Computed values

amorphous Ga-Zn-O with Ga:Zn = 2:1, Ga atom (neighbours O at 1.84, 1.90 and 1.91 Å; H at 1.62 Å; nearest metal Ga at 2.86 Å; 1.62 Å from the defect) at an O vacancy holding one H (charge 0; as H on metal; the missing O was bonded to 2 Ga and 1 Zn; nearest metals Ga at 1.7 Å, Ga at 1.9 Å, Zn at 2.0 Å, Zn at 3.1 Å and Ga at 3.3 Å) by r²SCAN (remark: not checked against measurements; a learned potential made the glass; it may ionize in a larger cell; this method's Ga and In couplings were 30 to 70% too small in two measured radicals; the isotropic part lacks core polarization; this form is never the stable one in HSE06) => A_iso(⁶⁹Ga) -98.0 MHz, ⁶⁹Ga hyperfine tensor eigenvalue closest to zero -80.0 MHz, principal value of A(⁶⁹Ga) with the second-largest magnitude -106 MHz, largest-magnitude principal value of the ⁶⁹Ga hyperfine tensor -108 MHz
amorphous Ga-Zn-O with Ga:Zn = 1:2, metal with the most spin at an O vacancy (charge +1) by HSE06 on r2SCAN geometries (remark: not checked against measurements; a learned potential made the glass; this method's Ga and In couplings were 30 to 70% too small in two measured radicals; the isotropic part lacks core polarization; such forms are almost never the stable ones; some sites may ionize in a larger cell) => isotropic ⁶⁹Ga hyperfine coupling, mean over 21 sites where that is Ga 1775 MHz, lowest isotropic ⁶⁹Ga hyperfine coupling constant among 21 sites where that is Ga 799 MHz, max. A_iso(⁶⁹Ga) of 21 sites where that is Ga 3778 MHz, spread (1σ) of the ⁶⁹Ga Fermi contact coupling constant over 21 sites where that is Ga 687 MHz, isotropic ⁶⁹Ga hyperfine coupling (mean over the 16 sites where it's bonded to 3 O) 1737 MHz
amorphous Ga-Zn-O with Ga:Zn = 5:1, Ga atom (neighbours O at 1.88, 1.92, 1.96 and 1.97 Å; H at 1.68 Å; nearest metal Zn at 2.78 Å; 1.68 Å from the defect) at an O vacancy with one H 2.3 Å away (charge 0; as H on metal; the missing O was bonded to 3 Ga; the metals nearest to the vacant site are Ga at 1.8 Å, Ga at 2.0 Å, Ga at 2.2 Å, Ga at 3.1 Å and Zn at 3.4 Å) by r²SCAN (remark: not checked against measurements; a learned potential made the glass; this method's Ga and In couplings were 30 to 70% too small in two measured radicals; the isotropic part lacks core polarization; this form is never the stable one in HSE06) => A_iso(⁶⁹Ga) -38.8 MHz, ⁶⁹Ga hyperfine tensor eigenvalue closest to zero -28.8 MHz, principal value of A(⁶⁹Ga) with the second-largest magnitude -42.8 MHz, largest-magnitude principal value of the ⁶⁹Ga hyperfine tensor -44.8 MHz
amorphous InGaZnO_x (In/Ga/Zn molar ratio 2/1/2), Ga atom (neighbours O at 1.84, 1.90, 1.93 and 1.98 Å; H at 1.89 Å; nearest metal Zn at 2.89 Å; 1.89 Å from the defect) at an O vacancy holding one H (charge 0; as H on metal; the missing O was bonded to 2 In and 1 Ga; nearest metals Ga at 1.6 Å, In at 1.7 Å, Ga at 3.3 Å, In at 3.4 Å and Zn at 3.5 Å) by HSE06 on r2SCAN geometries (remark: not checked against measurements; a learned potential made the glass; it may ionize in a larger cell; this method's Ga and In couplings were 30 to 70% too small in two measured radicals; the isotropic part lacks core polarization; this form is never the stable one in HSE06) => A_iso(⁶⁹Ga) 41.4 MHz, ⁶⁹Ga hyperfine tensor eigenvalue closest to zero 35.3 MHz, principal value of A(⁶⁹Ga) with the second-largest magnitude 36.4 MHz, largest-magnitude principal value of the ⁶⁹Ga hyperfine tensor 52.4 MHz
amorphous In-Ga-O with In:Ga = 1:2, metal with the most spin at an O vacancy holding one H (charge 0; with one electron trapped on metals) by HSE06 on r2SCAN geometries (remark: not checked against measurements; a learned potential made the glass; this method's Ga and In couplings were 30 to 70% too small in two measured radicals; the isotropic part lacks core polarization; such forms are almost never the stable ones; some sites may ionize in a larger cell; some sites have a separate and much higher structure than the next lower charge's) => isotropic ⁶⁹Ga hyperfine coupling, mean over 14 sites where that is Ga 2486 MHz, lowest isotropic ⁶⁹Ga hyperfine coupling constant among 14 sites where that is Ga 1362 MHz, max. A_iso(⁶⁹Ga) of 14 sites where that is Ga 3888 MHz, spread (1σ) of the ⁶⁹Ga Fermi contact coupling constant over 14 sites where that is Ga 819 MHz
amorphous Ga-Zn oxide (Ga:Zn = 1:1), Ga atom (neighbours O at 1.83, 1.84, 1.85 and 1.86 Å; nearest metal Ga at 2.99 Å; 4.79 Å from the defect) at an O vacancy holding one H (charge 0; as H on metal; the missing O was bonded to 1 Ga and 3 Zn; nearest metals Zn at 1.8 Å, Ga at 1.9 Å, Zn at 1.9 Å, Zn at 2.0 Å and Zn at 3.7 Å) by LAK on r2SCAN geometries (remark: not checked against measurements; a learned potential made the glass; it may ionize in a larger cell; the isotropic part lacks core polarization; this form is never the stable one in HSE06) => A_iso(⁶⁹Ga) 72.5 MHz, ⁶⁹Ga hyperfine tensor eigenvalue closest to zero 69.9 MHz, principal value of A(⁶⁹Ga) with the second-largest magnitude 70.4 MHz, largest-magnitude principal value of the ⁶⁹Ga hyperfine tensor 77.2 MHz
amorphous In-Ga-Zn oxide (In:Ga:Zn = 2:3:1), Ga atom (neighbours O at 1.82, 1.84, 1.88 and 2.00 Å; nearest metal Ga at 3.01 Å; 4.82 Å from the defect) at an O vacancy (charge +1; the missing O was bonded to 1 In and 2 Ga; nearest metals Ga at 1.8 Å, In at 2.0 Å, Ga at 2.2 Å, Zn at 3.0 Å and In at 3.2 Å) by LAK on r2SCAN geometries (remark: not checked against measurements; a learned potential made the glass; the isotropic part lacks core polarization; this form is never the stable one in HSE06) => A_iso(⁶⁹Ga) 53.3 MHz, ⁶⁹Ga hyperfine tensor eigenvalue closest to zero 50.6 MHz, principal value of A(⁶⁹Ga) with the second-largest magnitude 50.8 MHz, largest-magnitude principal value of the ⁶⁹Ga hyperfine tensor 58.5 MHz
amorphous In-Ga oxide (In:Ga = 2:1), Ga atom (neighbours O at 1.83, 1.85 and 1.87 Å; nearest metal In at 3.09 Å; 1.83 Å from the defect) with the most spin in its sphere at an O vacancy (charge +1; the missing O was bonded to 2 In and 1 Ga; nearest metals Ga at 1.8 Å, In at 2.1 Å, In at 2.3 Å, In at 3.2 Å and Ga at 3.3 Å) by r²SCAN (remark: not checked against measurements; a learned potential made the glass; the structure isn't a minimum in HSE06; it may ionize in a larger cell; this method's Ga and In couplings were 30 to 70% too small in two measured radicals; the isotropic part lacks core polarization; this form is never the stable one in HSE06) => A_iso(⁶⁹Ga) 1485 MHz, ⁶⁹Ga hyperfine tensor eigenvalue closest to zero 1443 MHz, principal value of A(⁶⁹Ga) with the second-largest magnitude 1446 MHz, largest-magnitude principal value of the ⁶⁹Ga hyperfine tensor 1567 MHz
amorphous InGaZnO_x (In/Ga/Zn molar ratio 1/4/1), Ga atom (neighbours O at 1.85, 1.86, 1.86 and 1.89 Å; nearest metal Ga at 3.17 Å; 4.64 Å from the defect) at an O vacancy holding one H (charge 0; as H on metal; the missing O was bonded to 3 Ga; nearest metals Ga at 1.8 Å, Ga at 2.1 Å, Ga at 2.3 Å, Zn at 2.8 Å and Ga at 3.1 Å) by LAK on r2SCAN geometries (remark: not checked against measurements; a learned potential made the glass; the isotropic part lacks core polarization; this form is never the stable one in HSE06) => A_iso(⁶⁹Ga) 134 MHz, ⁶⁹Ga hyperfine tensor eigenvalue closest to zero 130 MHz, principal value of A(⁶⁹Ga) with the second-largest magnitude 130 MHz, largest-magnitude principal value of the ⁶⁹Ga hyperfine tensor 142 MHz
amorphous InGaZnO4 cooled from the melt at 3 K/ps, Ga atom (neighbours O at 1.85, 1.88 and 1.92 Å; H at 1.93 Å; nearest metal Ga at 2.59 Å; 1.86 Å from the defect) with the most spin in its sphere at an O vacancy holding one H (charge 0; as H on metal; the missing O was bonded to 3 Ga; nearest metals Ga at 1.7 Å, Ga at 1.9 Å, Ga at 2.2 Å, Ga at 3.0 Å and Zn at 3.4 Å) by LAK on r2SCAN geometries (remark: not checked against measurements; a learned potential made the glass; the isotropic part lacks core polarization; this form is never the stable one in HSE06) => A_iso(⁶⁹Ga) 1438 MHz, ⁶⁹Ga hyperfine tensor eigenvalue closest to zero 1379 MHz, principal value of A(⁶⁹Ga) with the second-largest magnitude 1382 MHz, largest-magnitude principal value of the ⁶⁹Ga hyperfine tensor 1552 MHz
amorphous In-Ga-Zn oxide (In:Ga:Zn = 2:1:1), metal with the most spin at an O vacancy holding one H (charge 0; with one electron trapped on metals) by LAK on r2SCAN geometries (remark: not checked against measurements; a learned potential made the glass; the isotropic part lacks core polarization; such forms are almost never the stable ones; some sites may ionize in a larger cell; some sites ionize in HSE06; some sites have a separate and much higher structure than the next lower charge's) => isotropic ⁶⁹Ga hyperfine coupling, mean over 5 sites where that is Ga 2175 MHz, lowest isotropic ⁶⁹Ga hyperfine coupling constant among 5 sites where that is Ga 992 MHz, max. A_iso(⁶⁹Ga) of 5 sites where that is Ga 2993 MHz, spread (1σ) of the ⁶⁹Ga Fermi contact coupling constant over 5 sites where that is Ga 807 MHz
amorphous In-Ga-Zn oxide (In:Ga:Zn = 1:3:6), Ga atom (neighbours O at 1.85, 1.85 and 1.88 Å; nearest metal Zn at 2.69 Å; 1.83 Å from the defect) with the most spin in its sphere at an O vacancy holding one H (charge 0; as H on metal; the missing O was bonded to 1 Ga and 3 Zn; nearest metals Zn at 1.6 Å, Ga at 1.8 Å, Zn at 2.2 Å, Zn at 2.7 Å and Zn at 3.5 Å) by HSE06 on r2SCAN geometries (remark: not checked against measurements; a learned potential made the glass; this method's Ga and In couplings were 30 to 70% too small in two measured radicals; the isotropic part lacks core polarization; this form is never the stable one in HSE06) => A_iso(⁶⁹Ga) 1530 MHz, ⁶⁹Ga hyperfine tensor eigenvalue closest to zero 1460 MHz, principal value of A(⁶⁹Ga) with the second-largest magnitude 1464 MHz, largest-magnitude principal value of the ⁶⁹Ga hyperfine tensor 1665 MHz